Simulation summary

AmO16Zr7 [P1, #1] was studied in r2SCAN, where its americium site moment equals 4.52 μB.
Within r²SCAN+U, CaNpF$_{6}$ [Fm$\bar{3}$m] is found to have a neptunium site moment of 2.58 μB.
Tl$_{4}$VSe$_{4}$ [I$\bar{4}$2m] was studied in r²SCAN+rVV10, where its vanadium site moment equals 1.20 μB and its selenium site moment equals -0.06 μB.
Ni$_{3}$Ir$_{2}$Ga$_{3}$ [Cmmm] was studied in r2SCAN, where its iridium site moment equals 0.06 μB.
Within r²SCAN+rVV10, C16H14CuO6 [P21/c] is found to have a copper site moment of 0.70 μB.
Within r²SCAN+U, BaCeInBr$_{6}$ [P$\bar{3}$1c] is found to have a cerium site moment of 1.01 μB.
AgCu(SO4)2 [R-3] was studied in r²SCAN+U, where its silver site moment equals 0.06 μB and its copper site moment equals 1.00 μB.
Within r²SCAN+rVV10, Rb3S6Sr2U [C2/m, #12] is found to have a uranium site moment of 1.21 μB.
Within r2SCAN, MnPdCu2 [Pmmn] is found to have a manganese site moment of 4.03 μB, a palladium site moment of 0.17 μB and a copper site moment of 0.07 μB.
Cs$_{2}$Pu$_{2}$F$_{7}$ [Cmmm] was studied in r2SCAN, where its plutonium site moment equals 4.81 μB.
Y$_{3}$Ni$_{4}$Ga$_{4}$ [I$\bar{4}$3m] was studied in r2SCAN, where its yttrium site moment equals 0.08 μB and its nickel site moment equals 0.30 μB.
Within r²SCAN+U, RbSrCrO4 [P21/m] is found to have a chromium site moment of 0.76 μB.